Calculated properties

1. neodymium manganese silicide (NdMn₂Si₂) (I4/mmm), uniaxially strained by -1% along [001]: PET-OMat-S (machine-learned potential) energy relative to the unstrained cell 0.608 meV/atom, uniaxial stress, positive in tension -1.234 GPa
2. hafnium platinum selenide (HfPtSe₄) (P2/m), -2% equibiaxial strain in (100): PET-OMat-S+D3(BJ) (machine-learned potential) energy relative to the unstrained cell 6.100 meV/atom, mean in-plane stress, positive in tension -2.152 GPa
3. HgZnSeTe (P3m1), +1.5% equibiaxial strain in (11-20): DFT (PBEsol) energy relative to the unstrained cell 3.092 meV/atom, mean in-plane stress, positive in tension 1.227 GPa
4. MnNiB2P2 (Pm), +2.4% biaxial strain in the (010) plane: MACE-MPA-0 (machine-learned potential) energy relative to the unstrained cell 9.511 meV/atom, mean in-plane stress, positive in tension 5.715 GPa
5. scandium indium aluminum nitride (ScInAl₄N₆) (Cm), +1.5% equibiaxial strain in (010): PET-MAD-S 1.6 (machine-learned potential) energy relative to the unstrained cell 5.285 meV/atom, mean in-plane stress, positive in tension 4.842 GPa
6. Ga₅N₂As₃ (C2), -3% biaxial strain parallel to (100), zero out-of-plane strain: DFT (PBEsol) energy relative to the unstrained cell 24.54 meV/atom, mean in-plane stress, positive in tension -8.040 GPa
7. NiS (Fm-3m), +1% biaxial strain in the (001) plane, other dimensions held: CHGNet 0.3.0 (machine-learned potential) energy relative to the unstrained cell 4.799 meV/atom, mean in-plane stress, positive in tension 4.354 GPa
8. Li₂Sb₂O₃Te₃ (R3), ε = -3% along [0001], all other strain components zero: PET-OMat-S (machine-learned potential) energy relative to the unstrained cell 4.303 meV/atom, uniaxial stress, positive in tension -1.950 GPa
9. SnSi₃Ge₄ (Amm2), -1% equibiaxial strain in (001): DFT (PBE) energy relative to the unstrained cell 1.936 meV/atom, mean in-plane stress, positive in tension -1.227 GPa
10. Ti2Mo2C3Si (P63/mmc), -0.8% biaxial strain in the (0001) plane: SevenNet-0 (machine-learned potential) energy relative to the unstrained cell 1.066 meV/atom, mean in-plane stress, positive in tension -1.811 GPa
11. wurtzite cadmium(II) sulfide, +1% equibiaxial strain in (0001): DFT-LDA energy relative to the unstrained cell 1.554 meV/atom, mean in-plane stress, positive in tension 1.054 GPa
12. beta-pyrochlore RbOs₂O₆, +3% equibiaxial strain in (001): PET-OMat-S (machine-learned potential) energy relative to the unstrained cell 17.71 meV/atom, mean in-plane stress, positive in tension 5.993 GPa
13. ScTlSe2 (R-3m), -3.6% uniaxial strain along [0001], other dimensions held: r2SCAN meta-GGA energy relative to the unstrained cell 10.12 meV/atom, uniaxial stress, positive in tension -3.436 GPa
14. tetragonal lead titanium oxide, +0.8% equibiaxial strain in (001): PET-MAD-S 1.6 (machine-learned potential) energy relative to the unstrained cell 0.742 meV/atom, mean in-plane stress, positive in tension 1.135 GPa
15. Co7Ge2Si2 (P3m1), +2% biaxial strain in the (10-10) plane, other dimensions held: PET-OMat-S (machine-learned potential) energy relative to the unstrained cell 10.31 meV/atom, mean in-plane stress, positive in tension 6.589 GPa
16. manganese nickel titanium oxide (MnNiTi₂O₆) (R3), sheared by +1.12% between the [11-20] and [0001] axes: PET-OMat-S (machine-learned potential) energy relative to the unstrained cell 0.282 meV/atom, shear stress 0.731 GPa